Calculated properties

HfO2:Ti (Pca2₁, Ti on 6.25% of cation sites), clamped to the polar phase's (001) plane at -1% biaxial strain, in its own lowest orientation, one quasi-random Hf30Ti2O64 cell by HSE06 on r2SCAN+rVV10 geometries (remark: not checked against measurements) => highest occupied state relative to that of the polar Pca2_1 film (anion alignment) 0.00 eV, conduction band minimum relative to that of the polar Pca21 film (aligned at the anions) 0.00 eV
the gas-phase ion-pair formation e⁻ + GeEtCl2 → GeCl2⁻ + C2H5⁺ + e⁻ by CCSD(T)//ωB97X-D3(BJ) (remark: not checked against measurements) => reaction threshold energy from thermochemistry at 0 K 7.84 eV
amorphous Al2O3 with 7.2 OH per nm², reaction [C6H6N]* + MoOF4 → F* + [C6H6N]MoOF3 at a full inhibitor layer of aniline (bound by aniline + OH* → C6H6N* + H2O; 4.5 per nm²), 1.11 nm² cell by r2SCAN+rVV10 (remark: not checked against measurements; one patch of a glass that a learned potential made; the slab has a lower form) => overall energy change of reaction from isolated reactants to isolated products -0.12 eV
CH3* → CH2* + H* on the Si-terminated tetragonal WSi2(112) surface by harmonic transition-state theory on rev-vdW-DF2 (remark: this method missed its lab check on barriers; the surface itself rearranges) => log10 kf(200 °C) in s⁻¹ -2.8, log10 kf(300 °C) in s⁻¹ -0.2, log10 kf(400 °C) in s⁻¹ 1.7, log10 of the backward rate constant in site⁻¹ s⁻¹ at 300 °C and unit coverages 3.5
the gas-phase protolysis SiH3N(CH3)2 + HI → SiH3I + HN(CH3)2 by CCSD(T)//ωB97X-D3(BJ) => enthalpy change of the reaction at 298 K -26.9 kJ mol⁻¹
reaction Ni(CH3CH(CH3)NC(CH2)NCH(CH3)CH3)(iPr-amd)* → Ni(iPr-amd)* + CH3CH(CH3)NC(CH2)NCH(CH3)CH3* on Ni/Si-terminated NiSi(111), iPr-amd: N,N'-diisopropylacetamidinate by optB88-vdW//rev-vdW-DF2 (remark: the same calculation in rev-vdW-DF2 missed its lab check; the barrier may be far too high, as the path may not begin at the reactant's lowest pose) => activation energy from the adsorbed reactant 0.63 eV
wurtzite AlN with Y replacing Al at the 180° domain wall on (10-10), the zigzag inversion boundary IDB*, at +2% biaxial strain across the polar axis, charge 0, one defect per 93 Å² of wall, wall moving held flat by r2SCAN+rVV10 (remark: not checked against measurements) => barrier to the wall stepping through the defect in the more favorable direction 2.564 eV, barrier to the wall stepping through the defect in the less favourable direction 2.770 eV, highest overall energy barrier for domain-wall motion past the defect in the easier direction 2.674 eV, overall energy barrier for the domain wall to pass the defect, harder direction 2.770 eV, energy barrier for moving the defect-free domain wall over the same wall area 2.525 eV
GaN(0001), with three Cl for every four top Ga atoms, etch step *GaCl + HCl(g) → *GaCl-Cl + H (on 1 N) (HCl splitting its H-Cl bond), at a site where one N atom starts bonded to Ga at 1.93, Ga at 1.94, Ga at 1.95, Ga at 1.98 Å, 1.05 nm² cell by rev-vdW-DF2//r2SCAN+rVV10 (remark: not checked against measurements; the polar slab has an unscreened field) => reactant adsorption energy before reaction (negative means binding) -0.18 eV, ΔE from the separated reactants to the product 0.97 eV
the gas-phase dissociative electron attachment e⁻ + SnMe(NMe2) → SnMe + NMe2⁻ by CCSD(T)//ωB97X-D3(BJ) (remark: not checked against measurements) => reaction threshold energy from thermochemistry at 0 K 2.31 eV
alpha-quartz SiO2 (P3221), Mg on Si's site, net spin 1 μB at charge -1 and 0 μB at charge -2 by HISS (remark: such values missed their lab check) => E(q = -1, Req of q = -2) − E(q = -1, Req of q = -1) 1.32 eV, mean number of phonons emitted (Huang–Rhys factor) on relaxing in charge state -1 from the charge -2 geometry 29, 1D effective phonon energy ħΩ, charge -1, -1/-2 CCD 38 meV, E(q = -2, Req of q = -1) − E(q = -2, Req of q = -2) 1.68 eV, mean number of phonons emitted (Huang–Rhys factor) on relaxing in charge state -2 from the charge -1 geometry 32, 1D effective phonon energy ħΩ, charge -2, -1/-2 CCD 46 meV
α-boron suboxide by optB88-vdW//rev-vdW-DF2 (remark: not checked against measurements) => harmonic Gibbs formation energy at 200 °C and 1 bar O2, vs. α-boron and O2 gas -0.678 eV/atom, harmonic Gibbs formation energy at 300 °C and 1 bar O2, vs. α-boron and O2 gas -0.663 eV/atom, harmonic Gibbs formation energy at 400 °C and 1 bar O2, vs. α-boron and O2 gas -0.648 eV/atom
unimolecular decomposition of PbH3(g) to PbH2(g) and H(g) by B2GP-PLYP-D3(BJ)//ωB97X-D3(BJ) (remark: not checked against measurements) => dissociation energy at 0 K 1.21 eV